Q: What does HSE06 (partly with r2SCAN force constants) + T-matrix and Boltzmann transport give for a vanadium-for-Zn substitution in wurtzite zinc monoxide (defect charge +3, concentration 1e20 cm⁻³, carrier-phonon scattering not included) (remark: the same calculation in r2SCAN missed its lab check on dopants that give free carriers; the defect's scattering is probably a little low)?
A: The mean phonon-defect scattering rate from the force-constant change alone (1.5 THz) is 6.3 ns⁻¹, the mean phonon-defect scattering rate from the force-constant change alone (2 THz) is 31 ns⁻¹, the mean phonon-defect scattering rate from the force-constant change alone (3 THz) is 140 ns⁻¹ and the mean phonon-defect scattering rate from the force-constant change alone (4 THz) is 130 ns⁻¹.

Task: estimate the HSE06 (partly with r2SCAN force constants) + T-matrix and Boltzmann transport result for the Si interstitial (Si_i) in 2H-aluminium nitride (defect charge +4, concentration 1e20 cm⁻³, carrier-phonon scattering not included) (remark: the same calculation in r2SCAN missed its lab check on dopants that give free carriers; the defect's scattering is probably a little low; rough, as an atom is too loosely held to be harmonic).
Answer: mean phonon-defect scattering rate from the force-constant change alone (2 THz) 10 ns⁻¹, mean phonon-defect scattering rate from the force-constant change alone (3 THz) 14 ns⁻¹, mean phonon-defect scattering rate from the force-constant change alone (4 THz) 130 ns⁻¹, mean phonon-defect scattering rate from the force-constant change alone (6 THz) 150 ns⁻¹, mean phonon-defect scattering rate from the force-constant change alone (8 THz) 200 ns⁻¹ and mean phonon-defect scattering rate from the force-constant change alone (12 THz) 320 ns⁻¹

Q: What does HSE06 (partly with r2SCAN force constants) + T-matrix and Boltzmann transport give for a P-for-Ga substitution (P_Ga) in α-gallia (defect charge +2, concentration 1e20 cm⁻³, carrier-phonon scattering not included) (remark: the same calculation in r2SCAN missed its lab check on dopants that give free carriers; the defect's scattering is probably a little low)?
A: The mean phonon-defect scattering rate from the force-constant change alone (1.5 THz) is 0.88 ns⁻¹, the mean phonon-defect scattering rate from the force-constant change alone (2 THz) is 4.0 ns⁻¹, the mean phonon-defect scattering rate from the force-constant change alone (3 THz) is 69 ns⁻¹, the mean phonon-defect scattering rate from the force-constant change alone (4 THz) is 82 ns⁻¹, the mean phonon-defect scattering rate from the force-constant change alone (6 THz) is 74 ns⁻¹ and the mean phonon-defect scattering rate from the force-constant change alone (8 THz) is 100 ns⁻¹.

Q: What does r2SCAN + T-matrix and Boltzmann transport give for Ge on Si's site in 3C-SiC in F-43m (neutral, 1e20 defects/cm³) (remark: this method missed its lab check)?
A: The mean phonon-defect scattering rate from the force-constant change alone (2 THz) is 0.0015 ns⁻¹, the mean phonon-defect scattering rate from the force-constant change alone (3 THz) is 0.010 ns⁻¹, the mean phonon-defect scattering rate from the force-constant change alone (4 THz) is 0.048 ns⁻¹, the mean phonon-defect scattering rate from the force-constant change alone (6 THz) is 0.53 ns⁻¹, the mean phonon-defect scattering rate from the force-constant change alone (8 THz) is 4.7 ns⁻¹ and the mean phonon-defect scattering rate from the force-constant change alone (12 THz) is 5.9 ns⁻¹.

Q: What does HSE06 (partly with r2SCAN force constants) + T-matrix and Boltzmann transport give for Ir on Si's site in diamond cubic Si in Fd-3m (charge +1, no free-carrier scattering, 1e20 defects/cm³) (remark: the same calculation in r2SCAN missed its lab check on dopants that give free carriers; from a small supercell, whose images affect the defect strongly)?
A: The mean phonon-defect scattering rate from the force-constant change alone (1 THz) is 0.029 ns⁻¹, the mean phonon-defect scattering rate from the force-constant change alone (1.5 THz) is 0.14 ns⁻¹, the mean phonon-defect scattering rate from the force-constant change alone (2 THz) is 0.43 ns⁻¹, the mean phonon-defect scattering rate from the force-constant change alone (3 THz) is 3.2 ns⁻¹, the mean phonon-defect scattering rate from the force-constant change alone (4 THz) is 36 ns⁻¹ and the mean phonon-defect scattering rate from the force-constant change alone (6 THz) is 62 ns⁻¹.

Q: What does r2SCAN + T-matrix and Boltzmann transport give for Cr on C's site in C in Fd-3m (neutral, 2 unpaired electrons, 1e20 defects/cm³) (remark: this method missed its lab check; leaves out scattering by the defect's spin or reorientation)?
A: The mean phonon-defect scattering rate from the force-constant change alone (4 THz) is 0.44 ns⁻¹, the mean phonon-defect scattering rate from the force-constant change alone (6 THz) is 2.5 ns⁻¹, the mean phonon-defect scattering rate from the force-constant change alone (8 THz) is 10 ns⁻¹, the mean phonon-defect scattering rate from the force-constant change alone (12 THz) is 270 ns⁻¹, the mean phonon-defect scattering rate from the force-constant change alone (16 THz) is 170 ns⁻¹ and the mean phonon-defect scattering rate from the force-constant change alone (24 THz) is 110 ns⁻¹.

Q: What does HSE06 (partly with r2SCAN force constants) + T-matrix and Boltzmann transport give for a Sb-for-Zn substitution (Sb_Zn) in ZnInGaO4 (IGZO) in R3m, No. 160 (modeled as ordered, q = +1 defects at 1E20/cm³, no phonon scattering by electrons or holes) (remark: the same calculation in r2SCAN missed its lab check on dopants that give free carriers; the defect's scattering is probably a little low; the real, disordered material conducts heat much less well)?
A: The mean phonon-defect scattering rate from the force-constant change alone (0.5 THz) is 0.61 ns⁻¹, the mean phonon-defect scattering rate from the force-constant change alone (1 THz) is 16 ns⁻¹, the mean phonon-defect scattering rate from the force-constant change alone (1.5 THz) is 220 ns⁻¹, the mean phonon-defect scattering rate from the force-constant change alone (2 THz) is 220 ns⁻¹, the mean phonon-defect scattering rate from the force-constant change alone (3 THz) is 62 ns⁻¹ and the mean phonon-defect scattering rate from the force-constant change alone (4 THz) is 57 ns⁻¹.

Q: What does HSE06 (partly with r2SCAN force constants) + T-matrix and Boltzmann transport give for a W-for-Ge substitution (W_Ge) in zinc-blende Ge0.5Si0.5 (ordered configuration, charge state 0, spin S = 2/2, n_def = 1 × 10²⁰ cm⁻³) (remark: the same calculation in r2SCAN missed its lab check; leaves out scattering by the defect's spin or reorientation; from a small supercell, whose images affect the defect strongly; the real, disordered material conducts heat much less well)?
A: The mean phonon-defect scattering rate from the force-constant change alone (0.5 THz) is 0.019 ns⁻¹, the mean phonon-defect scattering rate from the force-constant change alone (1 THz) is 0.32 ns⁻¹, the mean phonon-defect scattering rate from the force-constant change alone (1.5 THz) is 1.9 ns⁻¹, the mean phonon-defect scattering rate from the force-constant change alone (2 THz) is 8.4 ns⁻¹, the mean phonon-defect scattering rate from the force-constant change alone (3 THz) is 79 ns⁻¹ and the mean phonon-defect scattering rate from the force-constant change alone (4 THz) is 48 ns⁻¹.

Task: estimate the HSE06 (partly with r2SCAN force constants) + T-matrix and Boltzmann transport result for the Zn interstitial (Zn_i) in bixbyite indium sesquioxide in Ia-3, No. 206 (defect charge +2, concentration 1e20 cm⁻³, carrier-phonon scattering not included) (remark: the same calculation in r2SCAN missed its lab check on dopants that give free carriers; the defect's scattering is probably a little low).
Answer: mean phonon-defect scattering rate from the force-constant change alone (0.5 THz) 0.13 ns⁻¹, mean phonon-defect scattering rate from the force-constant change alone (1 THz) 2.6 ns⁻¹, mean phonon-defect scattering rate from the force-constant change alone (1.5 THz) 19 ns⁻¹, mean phonon-defect scattering rate from the force-constant change alone (2 THz) 81 ns⁻¹, mean phonon-defect scattering rate from the force-constant change alone (3 THz) 130 ns⁻¹ and mean phonon-defect scattering rate from the force-constant change alone (4 THz) 120 ns⁻¹

Task: estimate the PBEsol (partly with r2SCAN force constants) + T-matrix and Boltzmann transport result for a Re-for-Ga substitution (Re_Ga) in zinc-blende gallium monoarsenide (with 1 × 10²⁰ cm⁻³ of charge-neutral defects) (remark: the same calculation in r2SCAN missed its lab check; from a small supercell, whose images affect the defect strongly).
Answer: mean phonon-defect scattering rate from the force-constant change alone (0.5 THz) 0.0050 ns⁻¹, mean phonon-defect scattering rate from the force-constant change alone (1 THz) 0.14 ns⁻¹, mean phonon-defect scattering rate from the force-constant change alone (1.5 THz) 3.1 ns⁻¹, mean phonon-defect scattering rate from the force-constant change alone (2 THz) 21 ns⁻¹, mean phonon-defect scattering rate from the force-constant change alone (3 THz) 17 ns⁻¹ and mean phonon-defect scattering rate from the force-constant change alone (4 THz) 4.2 ns⁻¹

Task: estimate the HSE06 (partly with r2SCAN force constants) + T-matrix and Boltzmann transport result for a F-for-O substitution (F_O) in sapphire (aluminium oxide) (1×10²⁰ cm⁻³ defects in the -1 charge state, F displaced on relaxation into an interstitial–vacancy-like pair, without phonon–carrier scattering) (remark: the same calculation in r2SCAN missed its lab check on dopants that give free carriers; the defect's scattering is probably a little low).
Answer: mean phonon-defect scattering rate from the force-constant change alone (2 THz) 16 ns⁻¹, mean phonon-defect scattering rate from the force-constant change alone (3 THz) 340 ns⁻¹, mean phonon-defect scattering rate from the force-constant change alone (4 THz) 91 ns⁻¹, mean phonon-defect scattering rate from the force-constant change alone (6 THz) 180 ns⁻¹, mean phonon-defect scattering rate from the force-constant change alone (8 THz) 150 ns⁻¹ and mean phonon-defect scattering rate from the force-constant change alone (12 THz) 170 ns⁻¹

Task: estimate the PBEsol (partly with r2SCAN force constants) + T-matrix and Boltzmann transport result for the H interstitial (H_i) in β-trisilicon tetranitride (defect charge -1, concentration 1e20 cm⁻³, carrier-phonon scattering not included) (remark: the same calculation in r2SCAN missed its lab check on dopants that give free carriers; the defect's scattering is probably a little low; this method makes the pure crystal's conductivity far too high).
Answer: mean phonon-defect scattering rate from the force-constant change alone (2 THz) 0.45 ns⁻¹, mean phonon-defect scattering rate from the force-constant change alone (3 THz) 3.5 ns⁻¹, mean phonon-defect scattering rate from the force-constant change alone (4 THz) 5.6 ns⁻¹, mean phonon-defect scattering rate from the force-constant change alone (6 THz) 40 ns⁻¹, mean phonon-defect scattering rate from the force-constant change alone (8 THz) 74 ns⁻¹ and mean phonon-defect scattering rate from the force-constant change alone (12 THz) 75 ns⁻¹

Q: What does HSE06 (partly with r2SCAN force constants) + T-matrix and Boltzmann transport give for a La-for-In substitution (La_In) in zinc-blende indium monophosphide (with 1 × 10²⁰ cm⁻³ of charge-neutral defects) (remark: the same calculation in r2SCAN missed its lab check; from a small supercell, whose images affect the defect strongly)?
A: The mean phonon-defect scattering rate from the force-constant change alone (0.5 THz) is 0.25 ns⁻¹, the mean phonon-defect scattering rate from the force-constant change alone (1 THz) is 9.7 ns⁻¹, the mean phonon-defect scattering rate from the force-constant change alone (1.5 THz) is 140 ns⁻¹, the mean phonon-defect scattering rate from the force-constant change alone (2 THz) is 62 ns⁻¹ and the mean phonon-defect scattering rate from the force-constant change alone (3 THz) is 28 ns⁻¹.

Q: What does r2SCAN + T-matrix and Boltzmann transport give for F on O's site in monoclinic HfO2 in P21/c (threefold O site, charge -1, no free-carrier scattering, 1e20 defects/cm³) (remark: this method missed its lab check on dopants that give free carriers; the defect's scattering is probably a little low; the change in the bonds probably reaches beyond the atoms calculated; the host's anharmonic force constants fit less well than usual; sensitive to a small gap between the defect's levels)?
A: The mean phonon-defect scattering rate from the force-constant change alone (1.5 THz) is 2.4 ns⁻¹, the mean phonon-defect scattering rate from the force-constant change alone (2 THz) is 9.4 ns⁻¹, the mean phonon-defect scattering rate from the force-constant change alone (3 THz) is 66 ns⁻¹, the mean phonon-defect scattering rate from the force-constant change alone (4 THz) is 76 ns⁻¹, the mean phonon-defect scattering rate from the force-constant change alone (6 THz) is 75 ns⁻¹ and the mean phonon-defect scattering rate from the force-constant change alone (8 THz) is 81 ns⁻¹.

Task: estimate the PBEsol (partly with r2SCAN force constants) + T-matrix and Boltzmann transport result for a W-for-B substitution (W_B) in zinc-blende boron monophosphide (defect density 1e20 cm-3, +1 charge state, 2 unpaired spins, electron-phonon scattering not included) (remark: the same calculation in r2SCAN missed its lab check on dopants that give free carriers; leaves out scattering by the defect's spin or reorientation; from a small supercell, whose images affect the defect strongly).
Answer: mean phonon-defect scattering rate from the force-constant change alone (1.5 THz) 0.19 ns⁻¹, mean phonon-defect scattering rate from the force-constant change alone (2 THz) 0.64 ns⁻¹, mean phonon-defect scattering rate from the force-constant change alone (3 THz) 3.8 ns⁻¹, mean phonon-defect scattering rate from the force-constant change alone (4 THz) 17 ns⁻¹, mean phonon-defect scattering rate from the force-constant change alone (6 THz) 220 ns⁻¹ and mean phonon-defect scattering rate from the force-constant change alone (8 THz) 170 ns⁻¹